First-principles data

La2Pd4ZnSn3 in P-4m2 / r2SCAN / energy width ΔE of the hyperbolic window: 0.00 eV / avg. Im ε_inter for λ from 800 to 2500 nm: 29
Fe7Ga in I4/mmm / r2SCAN / energy width ΔE of the hyperbolic window: 0.00 eV / avg. Im ε_inter for λ from 800 to 2500 nm: 44
LiRh in P-6m2 / r2SCAN / energy width ΔE of the hyperbolic window: 2.56 eV / avg. Im ε_inter for λ from 800 to 2500 nm: 16
Ba2AgZnSn2 in P-6m2 / r2SCAN / energy width ΔE of the hyperbolic window: 0.17 eV / avg. Im ε_inter for λ from 800 to 2500 nm: 19
La2Pd3ZnGa4 in P-4m2 / r2SCAN / energy width ΔE of the hyperbolic window: 0.00 eV / avg. Im ε_inter for λ from 800 to 2500 nm: 36
ScHfZr in I4mm / r2SCAN / energy width ΔE of the hyperbolic window: 0.00 eV / avg. Im ε_inter for λ from 800 to 2500 nm: 39
SrCa3Zn4 in P4/mmm / r2SCAN / energy width ΔE of the hyperbolic window: 0.00 eV / avg. Im ε_inter for λ from 800 to 2500 nm: 17
PtCuZn2 in P4/mmm / r2SCAN / energy width ΔE of the hyperbolic window: 0.00 eV / avg. Im ε_inter for λ from 800 to 2500 nm: 24
SrCaCuAu in Amm2 / r2SCAN / energy width ΔE of the hyperbolic window: 0.00 eV / avg. Im ε_inter for λ from 800 to 2500 nm: 27
Mg2Pt5CuB2 in P4/mbm / r2SCAN / energy width ΔE of the hyperbolic window: 0.00 eV / avg. Im ε_inter for λ from 800 to 2500 nm: 43
Sr2Pt4Ga3P in P-4m2 / r2SCAN / energy width ΔE of the hyperbolic window: 0.00 eV / avg. Im ε_inter for λ from 800 to 2500 nm: 34
Sr5Zn5Ga2 in C2/m / r2SCAN / energy width ΔE of the hyperbolic window: 0.00 eV / avg. Im ε_inter for λ from 800 to 2500 nm: 32
Ag3Zn3Al2 in C2/m / r2SCAN / energy width ΔE of the hyperbolic window: 0.00 eV / avg. Im ε_inter for λ from 800 to 2500 nm: 58
SrCu4Sb2 in P4_2/mnm / r2SCAN / energy width ΔE of the hyperbolic window: 0.00 eV / avg. Im ε_inter for λ from 800 to 2500 nm: 23
LaNiAuAl2 in P4/nmm / r2SCAN / energy width ΔE of the hyperbolic window: 0.00 eV / avg. Im ε_inter for λ from 800 to 2500 nm: 36
Rh3PdAl4 in P4/mmm / r2SCAN / energy width ΔE of the hyperbolic window: 0.00 eV / avg. Im ε_inter for λ from 800 to 2500 nm: 31